At the r²SCAN level, Be₃Zn₃P₄ (Pm, No. 6) shows a calculated band gap Eg of 0.69 eV.

At the r²SCAN level, Fe24AsS23 (P4mm) shows a calculated band gap Eg of 0.00 eV.

At the r²SCAN level, EuPtTiTe₅ (Cmc2₁, No. 36) shows a calculated band gap Eg of 0.00 eV.

At the r²SCAN level, Ba₂Ag₄O₃ (C2/m, No. 12) shows a calculated band gap Eg of 0.00 eV.

At the HSE level, Mg2Ga2S5 (P-3m1) shows a calculated band gap Eg of 2.37 eV.

At the r²SCANh level, ordered K₀.₅Na₀.₅MoO₃ (P4/mmm, No. 123) shows a calculated band gap Eg of 0.00 eV.

According to r²SCAN+U+rVV10, TiMoF₈ (Cmmm, No. 65) has a calculated band gap Eg of 1.73 eV.

At the r²SCAN+U level, VB2O4 (P21/c) shows a calculated band gap Eg of 2.58 eV.

According to G0W0 with spin-orbit coupling, YBiO₄ (P2/c, No. 13) has a calculated band gap Eg of 2.28 eV.

At the r²SCAN level, La₃B₂ (P3̄1m, No. 162) shows a calculated band gap Eg of 0.00 eV.

At the HSE level, LiBi2OsO6 (R3) shows a calculated band gap Eg of 2.10 eV.

At the HSE level, BaCo₂O₄ (I4₁/a, No. 88) shows a calculated band gap Eg of 2.59 eV.

As measured, U3Si (phase not stated) has a band gap of 0 eV (metallic, no gap). According to GGA-PBEsol, U₃Si (triuranium silicide) (I4/mmm, No. 139) has a calculated band gap Eg of 0.00 eV.

According to HSE, Ni14Mn3Fe6Si7O40 (Cm) has a calculated band gap Eg of 0.85 eV.

According to HSE, ZnSiO3 (C2/c) has a calculated band gap Eg of 4.60 eV.

According to r²SCAN+rVV10, Mn₃CoSb₅ (P3m1, No. 156) has a calculated band gap Eg of 0.00 eV.